First-principles data

Within DFT (r2SCAN), the cadmium zinc sulfide Cd3Zn2S5 (C2, monoclinic) is found to have a lattice constant a of 12.60 Å, a lattice constant b of 5.690 Å, a lattice constant c of 8.919 Å and a β of the conventional cell of 134.4 °.